First-principles data

crystal & system & method & remark & result \\
\hline
F-43m AlAs(110) on Fd-3m Si(110), fit 3 & - & r²SCAN+rVV10 & - & ideal work of separation 1.88 J/m²; closest atomic contact across the interface 2.38 angstrom; dipole-induced energy shift at the interface -0.44 eV \\
α-W(111) on monoclinic PbTi$_3$O$_7$(001) & - & r²SCAN+rVV10 & - & minimum distance across the interface d$_{min}$ 1.99 angstrom; dipole-induced potential shift at the interface -0.15 eV \\
CsCl-type SmRh(111)/orthorhombic GeS(100) & - & r²SCAN+rVV10 with HSE06 band edges & this method failed a lab check: a barrier's change between two metals on one substrate; 4f levels left out & n-type SBH 0.45 eV; p-type SBH 1.24 eV \\
hexagonal NbN(10$\bar{1}$0) on hexagonal AlN(10$\bar{1}$0) & - & r²SCAN+rVV10 & this method failed a lab check: work of separation & work of separation W$_{sep}$ 1.35 J/m² \\
R-3c MgCO3(10-14) on C2/m ZnV2O6(10-1) & - & r²SCAN+rVV10 & - & work of separation W$_{sep}$ 0.44 J/m²; minimum distance across the interface d$_{min}$ 2.24 angstrom; dipole-induced potential shift at the interface 0.10 eV \\
PtSi/Si(111) contact, with B segregated at the interface & - & r²SCAN with HSE06 band edges & this method failed its lab check & n-type SBH 0.91 eV; p-type SBH 0.21 eV \\
a-Si$_{0.9}$Al$_{0.1}$O$_{1.67}$N$_{0.19}$/4H-SiC interface & - & r²SCAN with hybrid band edges & a learned potential made the glass & band offset VBM(4H-SiC) − VBM(Si$_{0.9}$Al$_{0.1}$O$_{1.67}$N$_{0.19}$) 2.224 eV \\
tetragonal HgCdTe$_2$(100) [zincblende (110)]/cubic ZnS(110) heterointerface & - & r²SCAN+rVV10 with HSE06 band edges & - & band offset VBM(HgCdTe$_2$) − VBM(ZnS) 1.26 eV; band offset CBM(HgCdTe$_2$) − CBM(ZnS) -1.71 eV \\
HfC on GaSb(001) & - & r²SCAN & - & interface energy 0.82 J/m² \\
P-3m1 La2O3(0001) on Fddd RuAl2(001) & - & r²SCAN+rVV10 & - & work of separation W$_{sep}$ 1.33 J/m²; minimum distance across the interface d$_{min}$ 1.92 angstrom; dipole-induced potential shift at the interface -1.87 eV \\
antimony substituted for nitrogen at the interface of In$_{0.25}$Ga$_{0.75}$N grown on GaN(0001) & 0.71 x 10^14 cm^-2 & r²SCAN & - & interfacial segregation energy relative to bulk GaN -0.84 eV; interfacial segregation energy relative to bulk In$_{0.25}$Ga$_{0.75}$N 0.00 eV \\
fcc Co(110) on cubic ScNiSb(110) & - & r²SCAN+rVV10 & this method failed a lab check: work of separation & work of separation W$_{sep}$ 3.09 J/m² \\